Al on Zr's site near the interface of amorphous ZrO2 on amorphous Al2O3, 4.7 Å into the amorphous ZrO2 from interface 1, at a site bonded to 6 O
functional: r²SCAN
remark: one site in one model; shallow levels aren't counted
stable charge across the gap of amorphous ZrO2: -1 e